Simulation summary

Within r2SCAN meta-GGA, TiO2 (P3121) is found to have a lattice parameter along the a axis of 5.710 Å, a lattice constant c of 6.273 Å, a mass per unit volume of 2.247 g/cc, an average distance from each atom to its closest neighbor of 1.808 Å and a shortest interatomic contact of 1.808 Å. In the lab, TiO2 (rutile, P42/mnm) shows a density of 4260 kg/m³ (298 K).
Within DFT (PBE), a Ge atom occupying an In lattice site in SnInAg$_6$ (Pmm2) (1 of 4 replaced) is found to have a lattice parameter along the a axis of 3.042 Å, a lattice parameter b of 9.571 Å, a lattice constant c of 5.396 Å, an average distance from the dopant site to its 12 nearest neighbors of 3.039 Å and a change in average atomic volume of -0.898 %.
A Cu atom occupying a Cd lattice site (site 2 of 5) in ZnCd$_5$S$_5$Se (P3m1) (1 of 20 replaced) was studied in r2SCAN meta-GGA, where its lattice parameter along the a axis equals 4.093 Å, its lattice constant c equals 20.32 Å, its average distance from the dopant site to its 4 nearest neighbors equals 2.330 Å and its change in average atomic volume equals -1.606 %.
Within DFT (PBE), ZnSiN$_2$ (R3m) is found to have a lattice parameter along the a axis of 3.085 Å and a lattice constant c of 15.69 Å.